Calculated properties

Ti<sub>16</sub>Ru<sub>15</sub>Cu (No. 225); DFT (r2SCAN); mean atomic volume 14.4 A^3/atom
Co<sub>4</sub>Pt<sub>20</sub>SiP<sub>3</sub> (No. 123); DFT (r2SCAN); mean atomic volume 14.9 A^3/atom